Computed values

Crystal; Symmetry; Case; Functional; Remark; Surface energy [J/m²]; observed
alpha-cristobalite SiO2; P41212; (001) surface, 7.1 Å film; PBEsol; doubtful: it includes the strain energy of another functional's geometry; 2.05; SiO2 (phase not stated): mean surface energy = 0.307 J/m² (silica)
wurtzite aluminum antimonide(11-20) surface; -; 10.9 Å thick film; PBE+D2; doubtful: it includes the strain energy of another functional's geometry; 0.67; -
rocksalt yttrium nitride(110) surface; Fm-3m, #225; 5.2 Å thick film; LDA; doubtful: it includes the strain energy of another functional's geometry; 2.89; -
NbPS(001) surface; Immm, #71; 5.9 Å thick film; PBEsol; -; 1.57; -
strontium subnitride (Sr2N); R-3m, #166; (11-20)-oriented surface, 9.5 Å thick film; PBEsol; -; 0.64; -
yttrium scandate (YScO3); P3m1, #156; (11-20)-oriented surface, 7.1 Å thick film; MS2; doubtful: it includes the strain energy of another functional's geometry; 1.41; -
ordered KCl0.5Br0.5(11-20) surface; R-3m, #166; 8.8 Å thick film; PET-MAD-S 1.6 (machine-learned potential); -; 0.28; -
Sr2ZrTiO6(100) surface; I4/m, #87; 5.6 Å thick film; PBE; doubtful: it includes the strain energy of another functional's geometry; 1.01; -